Computed values

According to a learned potential, on slabs that it relaxed and DFT didn't, Pt6CaNa2CsB2 (P6/mmm, no. 191) (face: (0 0 1)) has a ⟨γ⟩_Wulff (MLIP-relaxed slabs, not DFT-relaxed) of 0.90 J/m^2, an area fraction of the dominant facet family in the Wulff shape (MLIP-relaxed slabs, no DFT relaxation) of 39 %, a Wulff shape flatness (MLIP-relaxed slabs, no DFT relaxation) of 2.13, an elongation of the Wulff polyhedron based on surface slabs relaxed by a machine-learned force field instead of DFT of 1, an ECS sphericity from MLFF-relaxed slabs without DFT relaxation of 0.86 and an area fraction of {001} facets in the Wulff shape (MLIP-relaxed slabs, no DFT relaxation) of 39 %.